First-principles data

[PBEsol] Cs2BiCl5 (I4mm), neutral Cl interstitial, 32-atom cell: M_tot per cell = 1 Bohr magnetons, highest spin magnetic moment among all atomic sites = 0.148 Bohr magnetons
[rVV10] Mn2GeI6 (P-31m), neutral Mn-site vacancy, 27 atoms/cell (remark: not the ground state): M_tot per cell = 23 Bohr magnetons, highest spin magnetic moment among all atomic sites = 4.403 Bohr magnetons
[DSH] In2Ga3N5 (Imm2), neutral Ga-site vacancy (site 2 of 2), 30 atoms/cell: M_tot per cell = 3 Bohr magnetons, highest spin magnetic moment among all atomic sites = 0.624 Bohr magnetons
[PBEsol] CsFeI4 (P21/c), substitutional Te impurity at the I site (site 4 of 4), on 1 of 16 sublattice sites (remark: not the ground state): M_tot per cell = 19 Bohr magnetons, highest spin magnetic moment among all atomic sites = 3.547 Bohr magnetons